formula  space group  theory  result
Ca6Ge2NF  Fm-3m  DFT (r2SCAN)  Ca–N nearest-neighbor distance 2.31 Å; Ca–F nearest-neighbor distance 2.46 Å; Ca–Ge nearest-neighbor distance 3.38 Å
monoclinic Sc6PSe3S2  C2/m  DFT (r2SCAN)  mean atoms-in-molecules (AIM) charge on Sc 1.62 e; mean atoms-in-molecules (AIM) charge on P -2.13 e; mean atoms-in-molecules (AIM) charge on Se -1.44 e; mean atoms-in-molecules (AIM) charge on S -1.64 e
tetragonal Ba5Ga2Ge  I4/mcm  DFT (r2SCAN)  Ba 5p orbital occupancy per atom 6.0; occupied Ba 5p band center relative to the Fermi level -14.27 eV; Ga 4s orbital occupancy per atom 1.5; occupied Ga 4s band center relative to the Fermi level -5.65 eV; Ga 4p orbital occupancy per atom 3.1; occupied Ga 4p band center relative to the Fermi level -1.18 eV
PdCu5Ge2  Pbam  DFT (r2SCAN)  unscreened free-carrier plasma energy ħω_p 6.74 eV; lowest principal unscreened plasma frequency 6.41 eV; first (lowest) plasmon energy 16.65 eV; LSPR quality factor −ε′/ε″ (λ = 633 nm) 1.6; solar-weighted absorptance of an optically thick sample 25 %; visible transmittance T_vis at a film thickness of 10 nm 42 %
Sc4NiAu2Zn  R-3m  DFT (r2SCAN)  Sc–Ni nearest-neighbor distance 2.74 Å; Sc–Au nearest-neighbor distance 2.81 Å; Sc–Zn nearest-neighbor distance 2.92 Å
tetragonal La5Al2Bi  I4/mcm  DFT (r2SCAN)  Bi 6s orbital occupancy per atom 1.6; occupied Bi 6s band center relative to the Fermi level -10.98 eV; Bi 6p orbital occupancy per atom 3.6; occupied Bi 6p band center relative to the Fermi level -2.63 eV
hexagonal GdCo3B2  P6/mmm  DFT (r2SCAN)  size of the Co NMR quadrupolar coupling CQ 36.2 MHz; highest Co NQR frequency 7.06 MHz; principal component of the electric field gradient at the boron site -0.17 ×10²¹ V/m²; asymmetry parameter η of the B EFG tensor 0.19; size of the B NMR quadrupolar coupling CQ 0.168 MHz; highest B NQR frequency 0.084 MHz
Sn4GeSe5  I4  r2SCAN+rVV10  formation energy relative to the convex hull 54 meV per atom; cohesive energy 3.52 eV atom⁻¹; volumetric mass density 5.97 g cm⁻³; formation energy E_f calculated with spin–orbit coupling (SOC) -0.368 eV atom⁻¹
monoclinic KBe2InF8  C2/m  hybrid DFT (HSE06)  calculated minimum direct band gap 7.39 eV; calculated band gap including spin-orbit coupling 7.34 eV
monoclinic BiAlGeO5  C2/c  DFT (r2SCAN)  mean atoms-in-molecules (AIM) charge on Bi 2.02 e; mean atoms-in-molecules (AIM) charge on Al 2.60 e; mean atoms-in-molecules (AIM) charge on Ge 2.45 e; mean atoms-in-molecules (AIM) charge on O -1.41 e
trigonal Zn2GeF6  P-31m  DFT (r2SCAN)  linear pressure coefficient of Eg -35.7 meV/GPa; calculated derivative of the band gap with respect to ln V 2.93 eV; calculated volume deformation potential of the minimum direct band gap 2.98 eV; K 81.9 GPa
tetragonal KGa3  I-4m2  DFT (r2SCAN)  hole effective mass in the ab plane 0.17 m₀; hole eff. mass (c direction) 1.6 m₀
tetragonal Rb2TaOF5  I4mm  DFT (r2SCAN)  energy separation between the two highest valence bands 0.00 eV
triclinic MgIn2VO6  P1  hybrid DFT (HSE06)  calculated minimum direct band gap 2.81 eV
orthorhombic Ca4Au3In  Pmmm  DFT (r2SCAN)  visible transmittance T_vis at a film thickness of 10 nm 62 %; width of the energy range where the principal components of Re ε differ in sign 0.00 eV; average imaginary part of the interband relative permittivity (800–2500 nm) 36
Ba6Fe8S15  I4/m  r2SCAN + SOC  magnetic anisotropy energy density -0.57 MJ/m³; magnetocrystalline anisotropy energy -0.30 meV per magnetic atom